{"compound": "substrate-free ZrO₂ film with a thickness of 6 cation layers, cut parallel to the (111) plane of the polar Pca21 crystal", "system": "[001] polar axis, 1×2 in-plane cell, 2 OH⁻ per 92 Å² cell bound to the positive side, each balanced by one H⁺ bound to the negative side", "method": "r²SCAN+rVV10", "remark": "not checked against measurements", "CN_eff (cation layer 1 from the polarization's positive face)": 6.1, "CN_eff (cation layer 2 from the polarization's positive face)": 6.7, "CN_eff (cation layer 3 from the polarization's positive face)": 6.8, "CN_eff (cation layer 4 from the polarization's positive face)": 6.8, "CN_eff (cation layer 5 from the polarization's positive face)": 6.7, "CN_eff (cation layer 6 from the polarization's positive face)": 5.8}
{"compound": "isolated slab with 6 metal-atom layers built from bulk P21/c Hf₀.₅Zr₀.₅O₂ in the (010) orientation", "system": "alternating Hf/Zr layers, 1 × (3 O → 2 N) substitution per face per 27 Å² cell", "method": "r²SCAN+rVV10", "remark": "not checked against measurements", "effective coordination number in cation layer 1, counted from the surface with the higher vacuum level": 4.6, "effective coordination number in cation layer 2, counted from the surface with the higher vacuum level": 6.0, "effective coordination number in cation layer 3, counted from the surface with the higher vacuum level": 6.7, "effective coordination number in cation layer 4, counted from the surface with the higher vacuum level": 6.7, "effective coordination number in cation layer 5, counted from the surface with the higher vacuum level": 6.9, "effective coordination number in cation layer 6, counted from the surface with the higher vacuum level": 4.8}
{"compound": "a free-standing (011) film of 8 cation layers cut from polar orthorhombic (Pca21) HfO2", "system": "polar axis c, with 5 H2O taken up on each face per 37 Å² cell", "method": "r²SCAN+rVV10", "remark": "not checked against measurements", "CN_eff (cation layer 1 from the polarization's positive face)": 6.6, "CN_eff (cation layer 2 from the polarization's positive face)": 6.9, "CN_eff (cation layer 3 from the polarization's positive face)": 6.6, "CN_eff (cation layer 4 from the polarization's positive face)": 6.5, "CN_eff (cation layer 5 from the polarization's positive face)": 6.5, "CN_eff (cation layer 6 from the polarization's positive face)": 6.6}